Computed values

Calculations on ordered P-for-Cu substitution (1 per 16 Cu sites) in Cu (copper) (Fm$\bar{3}$m, No. 225) (neutral Im-3m Cu$_{15}$P cell, [110] uniaxial tensile loading, all other stresses relaxed to zero) with DFT-PBEsol (remark: not checked against measurements; earlier instabilities weren't tested) yield a theoretical tensile strength, taken at the first true-stress peak of 4.72 GPa, an engineering tensile strain at peak stress of 7.5 % and a Δσ$_{ideal}$/σ$_{ideal}$(pure host) of -16.9 %.